First-principles data

## YThCrCoSi4 in Pmmn, (012) surface
DFT-r2SCAN results
surface energy: 1.68 J/m2

## Cs2MgGe4(010) surface in No. 56
DFT-r2SCAN results
ionization potential: 2.85 eV

## Mn2Zn3Sb4 in No. 156
r²SCAN+rVV10 results
formation energy: -0.07 eV/atom

## SrGe2VO6 in No. 5
DFT (HSE06) results
band gap of the HSE06 run from which G0W0 starts: 2.50 eV

## AgZn2InS4 in No. 121
DFT-r2SCAN results
shear modulus: 23 GPa
Young's modulus: 63 GPa

## Y2GeTe4 in No. 5
r²SCAN+rVV10 results
computed band gap: 0.88 eV

## NaV6O15 in No. 8
DFT-r2SCAN results
remark: the magnetic order is undecided
magnetic moment: 0.05 μB/atom

## Ca3Sb in No. 221
DFT-r2SCAN results
density: 3.23 g/cm³
energy above competing phases: 181 meV/atom
cohesive energy: 2.82 eV/atom
states at Fermi level: 0.62 per eV per atom